compound; space group; system; method; remark; result
isolated neutral Nb–La diatomic system; -; most stable electronic state found within the spin-unrestricted approach; scalar-relativistic r²SCAN; -; "expectation value of S² (0.8 Å apart) 0.00; expectation value of S² (0.9 Å apart) 0.00; expectation value of S² (1 Å apart) 0.00; expectation value of S² (1.1 Å apart) 0.00; expectation value of S² (1.2 Å apart) 2.01; expectation value of S² (1.3 Å apart) 2.01"
the gas-phase reaction GeMe3(NHiPr) → GeMe3(NH2) + propene; -; -; transition-state theory on ωB97M-V//PBE0-D3(BJ); not checked against measurements; "log10 of the high-pressure rate constant in s⁻¹ (200 °C) -16.7; log10 of the high-pressure rate constant in s⁻¹ (300 °C) -11.5; log10 of the high-pressure rate constant in s⁻¹ (400 °C) -7.8"
h-BN; P63/mmc; Sn on B's site; HSE06; "the host's gap may be too narrow; this method missed its lab check"; "transition level above valence band (+1/0) 2.45 eV; transition level below conduction band (+1/0) 3.06 eV; transition level above valence band (0/-1) 2.81 eV; transition level below conduction band (0/-1) 2.70 eV"
alpha-Al₂O₃; -; Oᵢ–C_Al center, charge 0, spin 1/2, about C1 symmetry, nucleus: C with 3 O at 1.20 to 1.35 Å, part of the defect, 2.43 Å from the atom with the most spin; HSE06; this charge is never the stable one; "principal ¹³C hyperfine value (smallest in size) -7.20 MHz; principal ¹³C hyperfine value (middle in size) 8.33 MHz; principal ¹³C hyperfine value (largest in size) -14.3 MHz; core-polarization part of the isotropic ¹³C hyperfine coupling -7.95 MHz"
magnesium- and tantalum-codoped wurtzite AlN, with 16.7% and 8.33% of cation sites occupied, respectively; -; (0001) growth plane, +1% biaxial strain, disorder represented by a single quasi-random Al₃₆Mg₈Ta₄N₄₈ supercell; PBEsol; the same calculation in r2SCAN+rVV10 missed its lab check; "optical permittivity perpendicular to c 5.00; optical permittivity along c 5.32"
Te-for-S substitution in a freestanding monolayer of GaS; -; -; rev-vdW-DF2; -; most stable charge with Fermi level in mid gap 0.00 e
bare, unpassivated (110) GaAs; -; "surface As atom (bonded to H and 3 Ga; 0.4 Å below the adsorbate-free surface's top heavy atom) beside reacted HBr (split into Br (on Ga) and H (on As)), θ = 0.74 nm⁻²"; HSE06 ΔSCF on r²SCAN+rVV10 geometries; "its lab check passed, but had no case like this; its calibration, in a metal, may not carry over; other products may be lower"; core-level As 3d5/2 binding energy (from the vacuum level of the adsorbate-free surface, calibrated to one measured line) 46.55 eV
hydroxylated monoclinic ZrO2(-111), with 2.3 terminal OH, 2.3 bridging OH and 2.3 H2O per nm²; -; band of the bend of OH bonded to Zr (3 modes per cell), 1.3 nm² cell; r²SCAN+rVV10; such values missed their lab check in r2SCAN+rVV10; "harmonic wavenumber of the band's lowest mode 680 cm-1; harmonic wavenumber of the band's highest mode 688 cm-1"
Pt + Pt system (two neutral atoms in free space); -; lowest-energy state found, classical scattering from the repulsive branch, as a function of c.m. collision energy; scalar-relativistic MP2; not checked against measurements; "momentum-transfer cross section (at 100 eV) 5.55 Å²; momentum-transfer cross section (at 300 eV) 3.77 Å²"
Cu_i in amorphous Ti₃₈B₂₅N₃₇; -; largest interstitial voids as initial sites, relaxed, arithmetic mean over sites; r²SCAN; "this method missed its lab check; a learned potential made the glass; the glass settled further at some sites; single hops understate the barrier to diffusion"; "barrier of the easiest single hop 0.93 eV; solution energy at the easiest hop's saddle (against bulk Cu) 1.91 eV"
amorphous-phase InGaZnO₄; -; O atom (bonded to 2 In and 2 Zn at 1.96 to 2.25 Å), sample 8, generated by quenching, no defect introduced; LAK on r²SCAN geometries; "such values missed their lab check; a learned potential made the glass"; quadrupole coupling C_Q of ¹⁷O 1.21 MHz
cleavage of the B–O bond by aqueous F⁻ in the B(OH)₂-OB(OH)₂ cluster model of B₂O₃; -; 3 added explicit waters, c(etchant) = 1 mol/L, along the associative path; LC-ωPBE-D3(BJ)/SMD//B3LYP-D4; "this method missed its lab check; the change with temperature is unreliable"; log10 of the Eyring rate per bond in s⁻¹ (80 °C, 1 mol/L of etchant) -0.2
the gas-phase dissociation SnHMe → SnH + CH3; -; -; r²SCAN-D4//ωB97X-D3(BJ); not checked against measurements; bond dissociation energy at 0 K 2.11 eV
polar Pca2₁ phase of HfO₂ with 6.25 cat.% V and N on 3.12% of anion sites; -; stress-free, one Hf₃₀V₂O₆₂N₂ SQS, homogeneous ferroelectric reversal along the tetragonal-mediated path; LDA; "the same calculation in r2SCAN+rVV10 missed its lab check; real films switch at far lower fields"; "intrinsic coercive field from the path's steepest slope (forward) 13.8 MV/cm; intrinsic coercive field from the path's steepest slope (backward) 22.0 MV/cm"
a free-standing (111) film of 5 cation layers cut from polar orthorhombic (Pca21) Hf0.5Zr0.5O2; -; polar axis c, Hf and Zr in alternate planes, with 4 H2O taken up on each face and 1 × (H⁺ taken off on the positive face and H⁺ added on the negative face) per 45 Å² cell; r²SCAN+rVV10; not checked against measurements; "surface energy (mean of both faces, relative to the crystal and free H2O at 0 K) -0.30 J/m2; energy relative to the bulk monoclinic (P21/c) phase and free H2O at 0 K -46.3 meV per cation; energy of the crystal that it was cut from relative to the bulk monoclinic (P21/c) phase 38.7 meV per cation; energy change from the bare film (per cell, taking up H2O, negative if favorable) -11.119 eV"
gas-phase dissociative electron attachment e⁻ + ZnMe(OiPr) → ZnMe + OiPr⁻; -; -; PBE0-D3(BJ)//ωB97X-D3(BJ); not checked against measurements; thermochemical threshold energy at 0 K 1.99 eV
BuOH adsorbed on bare Mo(110); -; adsorbed as the whole molecule, 0.89 per square nanometre; r²SCAN+rVV10; -; "deformation energy of the surface 0.07 eV; deformation energy of the adsorbate 0.05 eV; interaction energy of the deformed adsorbate and surface -1.40 eV; nonlocal dispersion term of the adsorption energy -0.45 eV"
the gas-phase reaction Zn(C2H5)(hfac) → ZnH(hfac) + C2H4; -; hfac: hexafluoroacetylacetonate; ωB97M(2)//PBE0-D3(BJ); the same calculation in ωB97M-V missed its lab check; reaction enthalpy at 298 K 103.2 kJ/mol
rupture of the Si–N linkage of Si(NHSiH₃)₂F-NHSiH₃, a molecular model of silicon nitride, by HF together with HCl in aqueous medium; -; 1 M pre-complexed etchant, +3 explicit H2O, associative route, alternative to the lowest route found; PBE0-D3(BJ)/SMD//B3LYP-D4; "this method missed its lab check; ωB97M-V's Si-N barriers are far below those from measured etch rates"; Gibbs energy barrier at 25 °C (largest rise from the reactants or any minimum reached first) 42.6 kJ/mol
NiAl; Pm-3m; Ti migration by the vacancy mechanism, on Al's site, paired with a vacancy of Al; RPBE on r²SCAN geometries; "not checked against measurements; an upper bound; activation energies built on it missed their lab check"; "migration barrier (in all three dimensions) 1.75 eV; top of the highest hop in which the guest moves (above the lowest guest-vacancy pair) 1.63 eV"
asymmetric Σ11 CSL [11̄0] tilt boundary joining the (771̄) and (5̄5̄7) planes of two fcc silver grains; -; -; r²SCAN; "not checked against measurements; a lower structure may exist; may depend on the cell's size"; work of separation to the crystal's plain, relaxed faces 1.62 J/m²
silanol-terminated SiO₂(101) in the α-cristobalite structure, α_OH = 4.9 OH/nm² (single silanols only); -; "reaction O-Zr(NMe2)3* → O-ZrH(NMe2)2* + MeN=CH2 (β-hydride elimination; following O-H* + Zr(NMe2)4 → O-Zr(NMe2)3* + HNMe2; the grafted Zr is bonded to one O and one OH of the surface), slab model with a 1.63 nm² lateral cell"; ωB97M-V//r²SCAN+rVV10; not checked against measurements; "reaction energy (to the separated products) 2.31 eV; reaction energy (to the separated products, at the best site found) 2.29 eV; reaction energy (to the adsorbed products, before desorption) 1.26 eV; desorption energy of the gaseous product 1.06 eV"
stepped (0001̄) surface of 4H-SiC (bilayer step height), all other surface sites capped by H; -; "reaction AlCl3(g) → AlCl2* + Cl* (dissociative adsorption; AlCl2 goes to the Si atom and Cl to the C atom) at an atom of a step's edge and a top atom bonded to it (bare Si and bare C), slab model with a 2.62 nm² lateral cell"; r²SCAN+rVV10; -; "Al-Si distance at the transition state (a bond that the reaction forms) 2.53 Å; Cl-C distance at the transition state (a bond that the reaction forms) 2.83 Å; Al-Cl distance at the transition state (a bond that the reaction breaks) 2.21 Å; lower bound on the transition state's imaginary frequency 213 cm-1"
hydrogen-terminated silicon (110) with one Si-H bond per top-layer atom; -; etch step (*Si)(*SiH)2Si(OH) + H2O(g) → (*Si)(*SiH)Si(OH)2 + *SiH2 (H2O breaking the Si-Si chain bond), simulation box with 1.25 nm² in-plane area; r²SCAN+rVV10; -; "Si-O distance at the transition state (a bond that the reaction forms) 1.91 Å; Si-H distance at the transition state (a bond that the reaction forms) 1.71 Å; O-H distance at the transition state (a bond that the reaction breaks) 1.38 Å; Si-Si distance at the transition state (a bond that the reaction breaks) 2.71 Å; lower bound on the transition state's imaginary frequency 1014 cm-1"
Si-Si oxidation by HO₂⁻(aq) at SiH₂-Si (edge of H-passivated Si10 cage, Si(100) cluster model); -; 1 M etchant, +3 explicit H2O, multi-step oxidation; PBE0-D3(BJ)/SMD//B3LYP-D4; this method missed its lab check; "Gibbs energy of the reactant complex relative to the separated reactants (25 °C) 37.6 kJ/mol; Gibbs energy of the first transition state relative to the separated reactants (Si-O forms, 25 °C) 35.6 kJ/mol; Gibbs energy of the intermediate relative to the separated reactants (adduct, 25 °C) 17.7 kJ/mol; Gibbs energy of the second transition state relative to the separated reactants (Si-O forms, Si-Si breaks and O-O breaks, 25 °C) 40.7 kJ/mol; Gibbs energy of the product complex relative to the separated reactants (25 °C) -438.5 kJ/mol"
WBr₄ on Si-terminated tetragonal WSi₂(112); -; -; optB88-vdW//rev-vdW-DF2; "the same calculation in rev-vdW-DF2 missed its lab check on binding energies; the surface itself rearranges"; "harmonic free energy of adsorption at 10 Pa (200 °C) -1.75 eV; harmonic free energy of adsorption at 10 Pa (300 °C) -1.46 eV; harmonic free energy of adsorption at 10 Pa (400 °C) -1.18 eV"
oxidative attack of aqueous HO₂⁻ on the Si–Sn bond of the SiF₃–SnH₃ cluster model of SiGeSn; -; 1 M etchant, +3 explicit H2O, multi-step oxidation; r²SCAN-D4/SMD//B3LYP-D4; "this method missed its lab check; B3LYP-D4 and ωB97M-V disagree, so the saddle may be misplaced"; "Gibbs energy barrier at 25 °C (largest rise from the reactants or any minimum reached first, even off the path) 41.9 kJ/mol; log10 of the Eyring rate per bond in s⁻¹ (25 °C, 1 mol/L of etchant) 5.4"
aqueous [Au(H2O)2]⁺; -; linear, singlet; ωB97M-V/SMD//B3LYP-D4 with no outer waters; -; "intrinsic atomic orbital charge on Au 0.61 e; mean intrinsic atomic orbital charge per water ligand 0.20 e; intrinsic atomic orbital charge on the most positive H 0.456 e"
an antiparallel bilayer of SnSe2 midway between AbC AcB and AbC BaC stacking; -; at +4% biaxial strain, sites lettered from the bottom, anions in capitals; HSE06-D3(BJ) on r²SCAN+rVV10 geometries; "not checked against measurements; sensitive to the layer spacing, which this method didn't relax"; energy relative to AbC AcB stacking 42.19 meV per unit cell
wurtzite ZnO; -; Na_Zn center, charge state -1, free-carrier scattering neglected, defect concentration 1 × 10²⁰ cm⁻³, directionally averaged; HSE06 (partly with r²SCAN force constants) + T-matrix and Boltzmann transport; "the same calculation in r2SCAN missed its lab check on dopants that give free carriers; the defect's scattering is probably a little low"; "lattice thermal conductivity at 200 K 71.0 W/(m K); lattice thermal conductivity at 400 K 32.4 W/(m K); lattice thermal conductivity at 600 K 20.2 W/(m K)"
bond scission in a free Hf(CF₃)Cl₃ molecule to form HfCl₃ and CF₃; -; -; PBE0-D3(BJ)//ωB97X-D3(BJ); not checked against measurements; bond dissociation energy at 0 K 3.01 eV
reaction between adsorbed cyclopentadienyl and an adsorbed oxygen atom on ruthenium (101̄1) giving cyclo[CCHCHCHCH] and OH (both adsorbed); -; -; harmonic transition-state theory on r²SCAN+rVV10//rev-vdW-DF2; the same calculation in rev-vdW-DF2 missed its lab check on barriers; "log10 of the forward rate constant in s⁻¹ (200 °C, per site at unit coverages) -2.4; log10 of the forward rate constant in s⁻¹ (300 °C, per site at unit coverages) 0.4; log10 of the forward rate constant in s⁻¹ (400 °C, per site at unit coverages) 2.3; log10 of the backward rate constant in s⁻¹ (300 °C, per site at unit coverages) 5.0"